Simulation summary

compound & system & functional & remark & frequency of the soft mode polarized along a [1/cm] & soft phonon frequency for polarization along b [1/cm] & frequency of the c-polarised soft phonon [1/cm] & soft-mode dielectric strength normalised to the sum over all polar phonons (E ∥ a) & relative contribution of the soft mode to the lattice dielectric constant along b & proportion of the ionic dielectric response along c arising from the soft phonon \\
\hline
Ba-doped anatase TiO$_{2}$ with 1 Ba substituting for Ti and 1 oxygen vacancy per 12 formula units & minimum-energy configuration among those examined, symmetry P1, at zero applied stress, ideal anatase axes ordered a ≤ b & LDA & the same calculation in r2SCAN+rVV10 missed its lab check; the anatase cell is partly reconstructed; the cell is polar, so this may be a frozen ferroelectric's response & 228 & 46 & 251 & 0.12 & 0.14 & 0.15 \\
Ti-site-substituted SrTiO$_{3}$ in the perovskite structure (7 Zr per 8 f.u.) & one special quasirandom structure relaxed to zero stress, space group P$\bar{1}$, pseudocubic a ≤ b ≤ c & PBEsol & the same calculation in r2SCAN+rVV10 missed its lab check; omits the quantum motion that keeps real SrTiO3 non-polar & 74 & 62 & 81 & 0.20 & 0.31 & 0.25 \\
Y-substituted anatase TiO$_{2}$ with 4 Y on the Ti sublattice and 2 vacancies on the O sublattice per 8 f.u. & most stable of the configurations tested, unstressed C2/c structure, axes as in ideal anatase with a ≤ b & LDA & the same calculation in r2SCAN+rVV10 missed its lab check; the anatase cell is probably only metastable; the anatase cell is partly reconstructed & 157 & 112 & 116 & 0.10 & 0.16 & 0.33 \\
anatase TiO2 with 4 Ga for Ti and 4 Sb for Ti in 8 formula units & lowest arrangement found, stress-free, space group P2/c, the ideal anatase cell's axes a ≤ b & LDA & the same calculation in r2SCAN+rVV10 missed its lab check & 236 & 236 & 446 & 0.25 & 0.25 & 0.72 \\
rutile cell of 12 TiO$_{2}$ formula units with 2 Ti replaced with La and 1 O atom removed & energetically most favorable arrangement found, stress-free (P1), referred to the ideal rutile cell with a ≤ b & PBEsol & the same calculation in r2SCAN+rVV10 missed its lab check; the rutile cell is probably only metastable; the rutile cell is partly reconstructed; the rutile cell can't hold a distortion that may lower it; the cell is polar, so this may be a frozen ferroelectric's response; undoped rutile TiO2 comes out much too soft & 107 & 54 & 77 & 0.15 & 0.12 & 0.08 \\
CaZrO$_{3}$ perovskite & epitaxial (110) film, in-plane biaxial strain of -2%, orthorhombic Pnma, pseudocubic cell with a ≤ b & r2SCAN+rVV10 & this method missed its lab check; r2SCAN+rVV10 missed a lab check of how strain shifts anatase's soft mode & 199 & 199 & 107 & 0.15 & 0.15 & 0.38 \\
(Al, Cl) co-doped rutile TiO$_{2}$ with 1 Al replacing Ti and 1 Cl replacing O in 16 formula units & most stable ordering identified (Cm), optimized at zero stress, undistorted rutile axes labeled so that a ≤ b & PBEsol & the same calculation in r2SCAN+rVV10 missed its lab check; the rutile cell can't hold a distortion that may lower it; the cell is polar, so this may be a frozen ferroelectric's response; undoped rutile TiO2 comes out much too soft & 68 & 68 & 44 & 0.29 & 0.29 & 0.69 \\
RP Ca$_{3}$Hf$_{2}$O$_{7}$ & (001) film at -2% biaxial strain, space group Cmc21, the ideal Ruddlesden-Popper cell's axes a ≤ b & PBEsol & the same calculation in r2SCAN+rVV10 missed its lab check; r2SCAN+rVV10 missed a lab check of how strain shifts anatase's soft mode & 89 & 89 & 76 & 0.15 & 0.15 & 0.22 \\
perovskite SrTiO3 with 1 Al for Ti and 1 Ta for Ti in 8 formula units & lowest arrangement found, stress-free, space group Pm, pseudocubic axes a ≤ b ≤ c & PBEsol & the same calculation in r2SCAN+rVV10 missed its lab check; the cell is polar, so this may be a frozen ferroelectric's response; omits the quantum motion that keeps real SrTiO3 non-polar & 98 & 126 & 63 & 0.12 & 0.13 & 0.86 \\
(La, Cl) co-doped rutile TiO$_{2}$ with 1 La replacing Ti and 1 Cl replacing O in 8 formula units & minimum-energy arrangement among those tried, cell and ions relaxed to zero stress, Imm2, a ≤ b along the undistorted rutile axes & LDA & the same calculation in r2SCAN+rVV10 missed its lab check; the cell is polar, so this may be a frozen ferroelectric's response; undoped rutile TiO2 comes out much too soft & 22 & 22 & 212 & 0.17 & 0.17 & 0.25 \\
rutile TiO$_{2}$ & (001) thin film with 50% of the strain needed to lattice-match MoO$_{2}$, I$\bar{4}$ structure, referred to ideal rutile axes a ≤ b & PBEsol & the same calculation in r2SCAN+rVV10 missed its lab check; r2SCAN+rVV10 missed a lab check of how strain shifts anatase's soft mode; undoped rutile TiO2 comes out much too soft & 113 & 113 & 127 & 0.52 & 0.52 & 0.31 \\
anatase TiO2 with 1 Sc for Ti and 1 interstitial Li in 8 formula units & lowest arrangement found, stress-free, space group Cmm2, the ideal anatase cell's axes a ≤ b & LDA & the same calculation in r2SCAN+rVV10 missed its lab check; functionals give different space groups; the cell is polar, so this may be a frozen ferroelectric's response & 44 & 63 & 326 & 0.56 & 0.29 & 0.35 \\
Sr-site-substituted SrTiO$_{3}$ in the perovskite structure (1 Zn per 8 f.u.) & stress-free, space group Amm2, pseudocubic axes a ≤ b ≤ c & PBEsol & the same calculation in r2SCAN+rVV10 missed its lab check; the cell is polar, so this may be a frozen ferroelectric's response; omits the quantum motion that keeps real SrTiO3 non-polar & 75 & 152 & 152 & 0.59 & 0.11 & 0.11 \\
(001)-oriented anatase TiO$_{2}$/SnO$_{2}$ superlattice & 2 and 2 cation planes in turn, stress-free, space group Pmma, the ideal anatase cell's axes a ≤ b & LDA & the same calculation in r2SCAN+rVV10 missed its lab check & 127 & 41 & 406 & 0.58 & 0.41 & 0.85 \\
Be-doped rock-salt MgO (1 Be replacing Mg in 16 formula units) & +1% biaxial strain in the (001) film plane, Cm symmetry, axes of the pseudocubic cell with a ≤ b & LDA & the same calculation in r2SCAN+rVV10 missed its lab check; r2SCAN+rVV10 missed a lab check of how strain shifts anatase's soft mode & 381 & 381 & 406 & 0.16 & 0.16 & 0.21 \\
(Ta, N) co-doped rutile TiO$_{2}$ with 1 Ta replacing Ti and 1 N replacing O in 8 formula units & most stable ordering identified (Cm), optimized at zero stress, undistorted rutile axes labeled so that a ≤ b & PBEsol & the same calculation in r2SCAN+rVV10 missed its lab check; the cell is polar, so this may be a frozen ferroelectric's response; undoped rutile TiO2 comes out much too soft & 26 & 26 & 75 & 0.13 & 0.13 & 0.12 \\
rutile SnO$_{2}$ & stress-free, space group P42/mnm, the ideal rutile cell's axes a ≤ b & r2SCAN+rVV10 & this method missed its lab check & 237 & 237 & 463 & 0.62 & 0.62 & 1 \\
rutile cell of 16 TiO$_{2}$ formula units with 2 Ti replaced with Al and 1 O atom removed & lowest arrangement found, (100) film at -2% biaxial strain, space group Cm, the ideal rutile cell's axes & PBEsol & the same calculation in r2SCAN+rVV10 missed its lab check; the rutile cell can't hold a distortion that may lower it; the cell is polar, so this may be a frozen ferroelectric's response; r2SCAN+rVV10 missed a lab check of how strain shifts anatase's soft mode; undoped rutile TiO2 comes out much too soft & 73 & 73 & 66 & 0.56 & 0.47 & 0.69 \\
SrSnO$_{3}$ perovskite & (110) film, 0% epitaxial strain, P$\bar{1}$ structure, pseudocubic cell with a ≤ b & LDA & the same calculation in r2SCAN+rVV10 missed its lab check; functionals give different space groups; r2SCAN+rVV10 missed a lab check of how strain shifts anatase's soft mode & 123 & 158 & 158 & 0.10 & 0.10 & 0.12 \\
perovskite SrTiO3 & (111) film clamped to the lattice of LaNiO3, space group C2/m, pseudocubic axes a ≤ b ≤ c & PBEsol & the same calculation in r2SCAN+rVV10 missed its lab check; r2SCAN+rVV10 missed a lab check of how strain shifts anatase's soft mode; omits the quantum motion that keeps real SrTiO3 non-polar & 67 & 67 & 67 & 0.62 & 0.50 & 0.50 \\
a (111) superlattice of perovskite SrTiO3 and CaTiO3 & 1 and 1 cation planes in turn, stress-free, space group Pmn21, pseudocubic axes a ≤ b ≤ c & r2SCAN+rVV10 & this method missed its lab check; the cell is polar, so this may be a frozen ferroelectric's response; omits the quantum motion that keeps real SrTiO3 non-polar & 62 & 81 & 81 & 0.99 & 0.63 & 0.63 \\
rutile TiO$_{2}$ & Cm phase, epitaxially strained in the (111) plane to match RuO$_{2}$, ideal rutile parent axes ordered a ≤ b & PBEsol & the same calculation in r2SCAN+rVV10 missed its lab check; its symmetry isn't settled; r2SCAN+rVV10 missed a lab check of how strain shifts anatase's soft mode; undoped rutile TiO2 comes out much too soft & 84 & 84 & 10 & 0.41 & 0.41 & 0.21 \\
a (111) superlattice of perovskite SrTiO3 and LaScO3 & 2 and 2 cation planes in turn, stress-free, space group P1, pseudocubic axes a ≤ b ≤ c & r2SCAN+rVV10 & this method missed its lab check; the cell is polar, so this may be a frozen ferroelectric's response; omits the quantum motion that keeps real SrTiO3 non-polar & 152 & 153 & 222 & 0.11 & 0.08 & 0.14 \\
anatase phase of TiO$_{2}$ & (101) film, -1% epitaxial strain, C2/m phase, ideal anatase axes & LDA & the same calculation in r2SCAN+rVV10 missed its lab check; r2SCAN+rVV10 missed a lab check of how strain shifts anatase's soft mode & 225 & 258 & 354 & 0.79 & 0.68 & 0.99 \\
SrTiO$_{3}$ perovskite & (110) film clamped to the lattice of CaRuO3, space group Imm2, pseudocubic axes a ≤ b & PBEsol & the same calculation in r2SCAN+rVV10 missed its lab check; functionals disagree on whether it's polar; the cell is polar, so this may be a frozen ferroelectric's response; r2SCAN+rVV10 missed a lab check of how strain shifts anatase's soft mode; omits the quantum motion that keeps real SrTiO3 non-polar & 55 & 55 & 139 & 0.34 & 0.35 & 0.77 \\
rutile TiO2 with 2 V for Ti and 2 N for O in 8 formula units & lowest arrangement found, stress-free, space group P1, the ideal rutile cell's axes a ≤ b & r2SCAN+rVV10 & this method missed its lab check; the cell is polar, so this may be a frozen ferroelectric's response; undoped rutile TiO2 comes out much too soft & 90 & 80 & 80 & 0.12 & 0.15 & 0.12 \\
(Ta, N) co-doped rutile TiO$_{2}$ with 2 Ta replacing Ti and 2 N replacing O in 8 formula units & energetically most favorable arrangement found, stress-free (P1), referred to the ideal rutile cell with a ≤ b & PBEsol & the same calculation in r2SCAN+rVV10 missed its lab check; the cell is polar, so this may be a frozen ferroelectric's response; undoped rutile TiO2 comes out much too soft & 42 & 48 & 105 & 0.16 & 0.20 & 0.12 \\
Sr-site-substituted SrHfO$_{3}$ in the perovskite structure (2 Ca per 8 f.u.) & one special quasirandom structure relaxed to zero stress, space group P21/m, pseudocubic a ≤ b ≤ c & LDA & the same calculation in r2SCAN+rVV10 missed its lab check & 94 & 103 & 191 & 0.11 & 0.12 & 0.15 \\
perovskite cell of 4 SrTiO$_{3}$ units with co-substitution of 1 Sr by La and 1 Ti by Al & lowest arrangement found, (001) film clamped to the lattice of LaNiO3, space group P2, pseudocubic axes a ≤ b & r2SCAN+rVV10 & this method missed its lab check; for one orientation of the dopants; r2SCAN+rVV10 missed a lab check of how strain shifts anatase's soft mode; omits the quantum motion that keeps real SrTiO3 non-polar & 103 & 114 & 148 & 0.13 & 0.15 & 0.62 \\
perovskite cell of 8 SrTiO$_{3}$ units with co-substitution of 1 Ti by Y and 1 O by F & minimum-energy configuration among those sampled, fully optimized, P1 symmetry, a ≤ b ≤ c in pseudocubic notation & PBEsol & the same calculation in r2SCAN+rVV10 missed its lab check; the cell is polar, so this may be a frozen ferroelectric's response; omits the quantum motion that keeps real SrTiO3 non-polar & 80 & 218 & 137 & 0.12 & 0.12 & 0.13 \\
perovskite-type SrTiO$_{3}$ with 2 Nb on the Ti sublattice and 1 vacancy on the Sr sublattice per 4 formula units & minimum-energy configuration among those sampled, fully optimized, C2 symmetry, a ≤ b ≤ c in pseudocubic notation & PBEsol & the same calculation in r2SCAN+rVV10 missed its lab check; the cell is polar, so this may be a frozen ferroelectric's response; omits the quantum motion that keeps real SrTiO3 non-polar & 31 & 109 & 57 & 0.16 & 0.10 & 0.13 \\
Hf-doped rutile TiO$_{2}$ (1 Hf replacing Ti in 8 formula units) & P1 phase, (110) film epitaxially constrained to the RuO$_{2}$ lattice, ideal rutile frame with a ≤ b & LDA & the same calculation in r2SCAN+rVV10 missed its lab check; functionals disagree on how polar it is; for one orientation of the dopants; the cell is polar, so this may be a frozen ferroelectric's response; r2SCAN+rVV10 missed a lab check of how strain shifts anatase's soft mode; undoped rutile TiO2 comes out much too soft & 44 & 34 & 34 & 0.15 & 0.11 & 0.24 \\